Simulation summary

Task: estimate the r2SCAN meta-GGA result for TaTiCo₂ [No. 47] (P4/mmm ordered phase) (remark: doubtful: the cells may be in different spin or electronic states, so their differences needn't come from the stated change).
Answer: reflectivity R(λ = 589 nm) 49.02 %, index of refraction at 589 nm 4.011, absorption index k at 589 nm 2.523, index of refraction at 193 nm 0.944 and absorption index k at 193 nm 2.674

When BiAsO4 (tetrarooseveltite, scheelite type, I41/a) is measured, the refractive index is 2.2 (at 589 nm, mean index).
Q: What does HSE06+BSE give for BiAsO₄ [No. 141]?
A: The reflectivity R(λ = 589 nm) is 15.55 % and the index of refraction at 589 nm is 2.302.